Computed values

PBEsol gives AlHgLi2 (P4/mmm) a magnetization M of 0.00 μB per atom.
r2SCAN+rVV10 predicts that CrB-type NbB (Cmcm) has a magnetization M of 0.00 μB per atom.
r2SCAN predicts that TiNiH (P4/mmm) has a magnetization M of 0.42 μB per atom.
r2SCAN+rVV10 predicts that Ca2AgKCl6 (R3) has a magnetization M of 0.00 μB per atom.
r2SCAN+rVV10 predicts that Li3TlCl6 (R3) has a magnetization M of 0.00 μB per atom.
PBE predicts that BaCaGe (P63/mmc) has a magnetization M of 0.00 μB per atom.
r2SCAN predicts that rhombohedral AlBiO3 (R3c) has a magnetization M of 0.00 μB per atom.
r2SCAN+rVV10 predicts that Li2BC (R3m) has a magnetization M of 0.00 μB per atom.
r2SCAN+D4 predicts that AlTeBr3Cl4 (P3) has a magnetization M of 0.00 μB per atom.
PBEsol gives ZnBa2Li7 (Imm2) a magnetization M of 0.00 μB per atom.
r2SCAN+rVV10 predicts that CsCeIO6 (P312) has a magnetization M of 0.00 μB per atom.
vdW-DF-cx predicts that Cs2HI3Cl2 (C2/m) has a magnetization M of 0.00 μB per atom.
r2SCAN+rVV10 predicts that FeSr2H5F (I4mm) has a magnetization M of 0.00 μB per atom.
PBE gives Pd2TeI2 (P-6m2) a magnetization M of 0.00 μB per atom.
PBEsol predicts that IrMo2B2 (P4/mbm) has a magnetization M of 0.00 μB per atom.
r2SCAN gives AcNiSn2 (Cmcm) a magnetization M of 0.00 μB per atom.
r2SCAN gives LiBaAuBiP (P4/nmm) a magnetization M of 0.00 μB per atom.
r2SCAN+rVV10 gives TlI5 (Immm) a magnetization M of 0.00 μB per atom.
r2SCAN+rVV10 gives PdHBr (P3m1) a magnetization M of 0.00 μB per atom.
HSE06 gives GaY2TlS4 (R-3m) a magnetization M of 0.00 μB per atom.
r2SCAN predicts that In2IBr (C2/m) has a magnetization M of 0.00 μB per atom.
r2SCAN+D4 gives (NO2)BrF4 (C2/m) a magnetization M of 0.00 μB per atom.
r2SCAN+rVV10 predicts that delta-Pd2Al3 (P-3m1) has a magnetization M of 0.00 μB per atom.
r2SCAN gives WRbCsO4 (P-3m1) a magnetization M of 0.00 μB per atom.